Computed values

Within r2SCAN, the (11$\bar{2}$1) HoNiAl surface (No. 189) (non-spin-polarized) is found to have a surface energy per unit area of 1.45 J/m².
YPd$_{5}$Sb (No. 123) was studied in r2SCAN, where its total magnetic moment per atom equals 0.00 μB per atom.
Within r2SCANh, PbY$_{2}$Te$_{4}$ (No. 10) is found to have a total magnetic moment per atom of 0.00 μB per atom.
Sc$_{2}$MoO$_{6}$ (No. 136) was studied in r2SCAN, where its volume equals 11.7 Å3/atom.
Within r2SCAN, CuAl$_{7}$W$_{12}$O$_{48}$ (No. 1) is found to have a modulus of rigidity (G) of 39 GPa and an E-modulus of 84 GPa.
Within r2SCAN+U+rVV10, the (103) EuGdCuO$_{4}$ surface (No. 107) is found to have a surface energy per unit area of 1.31 J/m².
Sc$_{4}$Mg$_{3}$Fe (No. 123) was studied in r2SCAN (remark: the magnetic order is undecided), where its largest local moment equals 2.18 μ_B, its saturation magnetic polarisation J$_{s}$ equals 0.00 T, its magnitude of the spin polarization at the Fermi level equals 0.00 % and its E(lowest non-FM order) − E(FM) equals 0.0 meV per magnetic atom.
V$_{3}$MoO$_{6}$ (No. 146) was studied in harmonic phonons (r2SCAN+U, with PBEsol+U's Born charges), where its minimum Γ-point optical phonon frequency using r2SCAN with a Hubbard U correction (imaginary modes negative) equals 205 1/cm, its ω$_{max}$(Γ) (r2SCAN+U, no LO-TO splitting) equals 655 1/cm, its lowest phonon frequency at cell-doubling wave vectors (r2SCAN+U, negative if imaginary) equals 79 1/cm, its phonon ω$_{max}$ (r2SCAN+U) equals 671 1/cm, its average vibrational frequency from r2SCAN with a Hubbard U correction equals 368 1/cm and its first phononic bandgap edge ratio f$_{upper}$/f$_{lower}$ from r2SCAN+U (1 when there is no gap) equals 1.02.
Within HSE06, orthorhombic BeSiN$_{2}$ is found to have a formation energy of -1.31 eV per atom.
Within r2SCAN, AgAu$_{5}$Ge (No. 123) is found to have a volume of 18.2 Å3/atom.
LaPd$_{2}$Sb$_{2}$ (No. 129) was studied in r2SCAN, where its total magnetic moment per atom equals 0.00 μB per atom.
Within r2SCAN, against HSE06's band edges, a Sc substitutional on Pt (Sc$_\text{Pt}$) in Zr$_{3}$Pt$_{3}$Sb$_{4}$ (No. 220) is found to have a donor CTL below the CB minimum of 0.39 eV and a min(E$_{T}$ − E$_{V}$, E$_{C}$ − E$_{T}$) for the deepest defect level of 0.53 eV.
BaZn$_{2}$Si$_{2}$O$_{7}$ (No. 63) was studied in HSE06, where its calculated VBM–CBM gap equals 5.27 eV.
Within r2SCAN, Fe$_{13}$Ge$_{3}$ (No. 221) is found to have a formation energy of -0.03 eV per atom.
Within HSE06, fluoborite (Mg$_{3}$(BO$_{3}$)F$_{3}$) is found to have a calculated smallest direct gap of 7.66 eV.
Within r2SCAN, Ir2Pd (Immm) is found to have a modulus of rigidity (G) of 153 GPa and an E-modulus of 394 GPa.
Within r2SCAN, monoclinic KErW$_{2}$O$_{8}$ is found to have a self-trapped electron level depth of 1.49 eV and an electron self-trapping energy of 0.60 eV.
The (021) surface of Gd24Ga7BO48 (Cm) was studied in r2SCAN, where its surface energy per unit area equals 1.06 J/m².
Within r2SCAN+rVV10, LaTe$_{3}$ (No. 63) is found to have a density ρ of 6.70 g/cc, an energy relative to the most stable decomposition products of -12 meV atom⁻¹, an atomization energy per atom of 4.19 eV per atom and a density of states at the Fermi level of 0.20 per eV per atom. Experimentally, LaTe3 (Cmcm) has a density of 6.88 g/cm³ (orthorhombic (pseudotetragonal)).
Within r2SCAN, a neutral Se vacancy in TlAgCd2Se4 (I-42m) (Se-rich) is found to have an energy of formation of 1.59 eV.
NbMn$_{2}$Pd$_{9}$ (No. 123) was studied in r2SCAN (remark: the magnetic order is undecided), where its largest local moment equals 4.21 μ_B, its saturation magnetic polarisation J$_{s}$ equals 0.00 T, its magnitude of the spin polarization at the Fermi level equals 0.00 % and its E(lowest non-FM order) − E(FM) equals -2 meV per magnetic atom.
Within r2SCAN+U+rVV10, Fe$_{2}$WO$_{6}$ (No. 136) is found to have a modulus of rigidity (G) of 100 GPa and an E-modulus of 261 GPa.
Within HSE06, Bi8In3Nb4BO28 (P2/m) (no spin) is found to have a formation energy of -1.67 eV per atom.
the (213) ZrGa$_{3}$ surface (No. 139) was studied in r2SCAN, where its WF equals 3.94 eV.